InSiSe3 [#162] | r²SCAN+rVV10 | magnetic moment 0.00 μB per atom
Sc2SiSe [#141] | r²SCAN+rVV10 | magnetic moment 0.00 μB per atom
SrMg2Ag4 [#139] | PBEsol | magnetic moment 0.00 μB per atom
LuFe2BC [#63] | r2SCAN | magnetic moment 0.00 μB per atom
MgCdZn2O4 [#121] | r²SCAN+rVV10 | magnetic moment 0.00 μB per atom
Hf14ZrNbO32 [#1] | r2SCAN (remark: the magnetic order is undecided) | magnetic moment 0.02 μB per atom
Fe3Al2Si3 [#2] | PBEsol | magnetic moment 0.00 μB per atom
Sc6SbS4 [#63] | r²SCAN+rVV10 | magnetic moment 0.00 μB per atom